First-principles data

An O atom (bonded to 2 Ga and 1 Zn at 1.83 to 2.09 Å) in low-density a-InGaZnO4 model with ρ = 5.53 g·cm⁻³ (defect-free, quenched sample 3) was studied in LAK on r2SCAN geometries (remark: such values missed their lab check; a learned potential made the glass), where its ¹⁷O quadrupole coupling constant (C_Q) equals 3.54 MHz.